Calculated properties

amorphous SiO2 with 4.1 OH per nm², reaction O-H* + (O)2Ta(NMe2)3* → (O)3Ta(NMe2)2* + HNMe2 (later ligand exchange; following O-H* + Ta(NMe2)5 → O-Ta(NMe2)4* + HNMe2 and then O-H* + O-Ta(NMe2)4* → (O)2Ta(NMe2)3* + HNMe2; the grafted Ta is bonded to two O of the surface), 1.45 nm² cell
functional: r2SCAN+rVV10
remark: one patch of a glass that a learned potential made
TS bond length of the new H-N bond: 1.45 angstrom
TS bond length of the new Ta-O bond: 2.92 angstrom
TS bond length of the scissile O-H bond: 1.12 angstrom
TS bond length of the scissile Ta-N bond: 2.19 angstrom
transition-state ν_imag (lower bound): 456 1/cm

hydroxylated wurtzite ZnO(101̄0) with 3.0 terminal OH, 3.0 bridging OH and 3.0 H₂O per nm², reaction O-H* + SiH(NMe2)3 → O-SiH(NMe2)2* + HNMe2 (first ligand exchange), 1.34 nm² simulation cell
functional: r2SCAN+rVV10
transition-state interatomic distance of the H–N bond made in the reaction: 1.35 angstrom
transition-state interatomic distance of the Si–O bond made in the reaction: 1.80 angstrom
TS bond length of the O–H bond that is cleaved: 1.21 angstrom
TS bond length of the Si–N bond that is cleaved: 1.88 angstrom
lower bound on the magnitude of the imaginary frequency at the transition state: 833 1/cm

bare Pt(111), reaction NH3 → NH2* + H* (dissociative adsorption), 1.07 nm² cell
functional: r2SCAN+rVV10
remark: its electronic state is in doubt
TS bond length of the H–N bond that is cleaved: 1.83 angstrom
lower bound on the magnitude of the imaginary frequency at the transition state: 467 1/cm